formula & space group & case & method & remark & result \\
\hline
SnZrO3 & R-3 & sheet, 1 layer & DFT-LDA & - & hole conductivity effective mass (directional harmonic mean) 1.581 m_e \\
Hf$_{2}$ZrTiSe$_{8}$ & C2/m, no. 12 & - & HLE17 & - & hole conductivity effective mass (directional harmonic mean) 0.276 m_e \\
Zr$_{3}$S$_{2}$TeSe$_{3}$ & P1, no. 1 & - & r2SCAN+D3(BJ) & - & hole conductivity effective mass (directional harmonic mean) 0.290 m_e; ΔE$_{mix}$ vs. R3 Zr$_{3}$S$_{2}$Se$_{4}$ and R3 Zr$_{3}$S$_{2}$Te$_{4}$ 3.281 meV atom⁻¹ \\
BiSO & I4/mmm & - & SOGGA & doubtful: the gap is so narrow that the bands may be inverted & hole conductivity effective mass (directional harmonic mean) 0.260 m_e \\
Rb$_{2}$KTaNb$_{2}$O$_{9}$ & P3m1, no. 156 & - & r2SCAN meta-GGA & - & hole conductivity effective mass (directional harmonic mean) 1.698 m_e; c$_{11}$ 229.9 GPa; c$_{12}$ 81.33 GPa; c$_{13}$ 47.43 GPa; c$_{33}$ 230.9 GPa; c$_{44}$ 25.70 GPa \\
KMgSbBr$_{2}$Cl$_{4}$ & C2, no. 5 & - & r2SCAN meta-GGA & doubtful & hole conductivity effective mass (directional harmonic mean) 2.836 m_e \\
Li$_{2}$InGaS$_{4}$ & I-4, no. 82 & - & HSEsol & - & hole conductivity effective mass (directional harmonic mean) 0.656 m_e \\
Sc$_{2}$S$_{2}$BrI & Pmm2, no. 25 & atomically thin sheet, 1 layer thick & DFT-LDA & - & hole conductivity effective mass (directional harmonic mean) 0.336 m_e \\
ordered CdTe$_{0.25}$Se$_{0.75}$ & P-43m, no. 215 & - & BLYP & - & hole conductivity effective mass (directional harmonic mean) 0.098 m_e; Γ-point frequency of the computational cell's topmost phonon branch 161.9 cm-1; ΔE$_{mix}$ vs. F-43m CdSe and F-43m CdTe 11.66 meV atom⁻¹ \\
Cs$_{2}$LiSb & Cmcm, no. 63 & - & revTPSS & doubtful & hole conductivity effective mass (directional harmonic mean) 1.727 m_e \\
Zr3S2Se4 & C2/m & - & TM & - & hole conductivity effective mass (directional harmonic mean) 0.486 m_e \\
alpha-ZrNCl & - & atomically thin sheet, 2L & DFT-LDA & - & hole conductivity effective mass (directional harmonic mean) 0.451 m_e \\